Simulation summary

compound & space group & functional & remark & enthalpy of formation [eV/atom] \\
\hline
Ga2PAs & P3m1 & PBEsol+D3 & doubtful: it includes the strain energy of another functional's geometry & -0.3 \\
Y2Sc3AlN6 & Cm & MACE-MPA-0+D3(BJ) (machine-learned potential) & - & -1.8 \\